Simulation summary

Bi$_{2}$Ba$_{6}$PN (space group P2$_{1}$/c) by HSE06 hybrid DFT -> calculated electronic band gap 1.2 eV
W$_{2}$Fe$_{2}$Ca$_{3}$O$_{12}$ (space group R3m) by r2SCAN+U -> calculated electronic band gap 2.1 eV
PtFe$_{2}$Cl$_{8}$ (space group C2/m) by HSE06 hybrid DFT -> calculated electronic band gap 2.9 eV
InScSe$_{3}$ (space group Cmc2$_{1}$) by GW (G0W0 from r2SCAN) -> calculated electronic band gap 1.7 eV
GeNb$_{4}$Te$_{4}$ (space group Pbam) by r2SCAN+rVV10 -> calculated electronic band gap 0.0 eV
IrFrGe (space group P4/nmm) by HSE06 hybrid DFT -> calculated electronic band gap 0.0 eV
CaBiBS4 (space group C2/m) by HSE06 hybrid DFT -> calculated electronic band gap 2.6 eV
NpIn$_{2}$RbBr$_{6}$ (space group R3) by HSE06 hybrid DFT -> calculated electronic band gap 3.5 eV
Rh$_{3}$PtAg$_{3}$O$_{8}$ (space group C2/m) by HSE06 hybrid DFT -> calculated electronic band gap 2.1 eV
NdPr$_{2}$Rb$_{3}$O$_{6}$ (space group C2/m) by HSE06 hybrid DFT (remark: 4f levels left out) -> calculated electronic band gap 4.8 eV
C13H12N2O2 (space group P-1) by HSE06 hybrid DFT -> calculated electronic band gap 3.5 eV
TaPd8Al2 (space group Immm) by r2SCAN meta-GGA -> calculated electronic band gap 0.0 eV
NbNaKOF$_{5}$ (space group Pna2$_{1}$) by HSE06 hybrid DFT -> calculated electronic band gap 6.5 eV
GaKRb$_{2}$Br$_{4}$ (space group P2/m) by r2SCAN+rVV10 -> calculated electronic band gap 3.6 eV
PuSc$_{2}$Cl$_{6}$ (space group C2/m) by r2SCAN+rVV10 -> calculated electronic band gap 0.3 eV
CdSrBaAsP (space group Cmc2$_{1}$) by HSE06 hybrid DFT -> calculated electronic band gap 1.4 eV